With DFT-r2SCAN, we obtain for Nb3VS6 in P6322 a ratio of bulk modulus to shear modulus of 1.30, a speed of longitudinal sound waves of 6.39 km s⁻¹, a shear-wave speed cs of 3.93 km s⁻¹, an average sound speed v_avg of 4.34 km s⁻¹, a TD of 495 K and an amorphous limit of the lattice thermal conductivity of 1.2 W/mK.